* Sr2CoZnO2S2 (space group P3m1): optB88-vdW largest single-site spin moment (m_max) 2.423 μ_B
* ZrV2O6 (space group Cm), parallel spins: HSE06 largest single-site spin moment (m_max) 1.002 μ_B